First-principles data

crystal  system  functional  remark  ΔE_FS of a substitutional solute, bulk TiSi2 site to TiSi2 fracture surface (negative if bound) [eV]
substitutional W on a Si site at the C54 TiSi2(001)/bcc Ta(110) coincidence interface  1.18 nm² of interface per impurity atom, 6:15 surface cell coincidence, in-plane misorientation 10.7°, Ta slab strained by 1.6% and 0.2%, a axis shortest and c axis longest  DFT-r2SCAN  not checked against measurements; an idealized interface, with no sites tried inside the Ta; the conductor would break within itself first  -1.95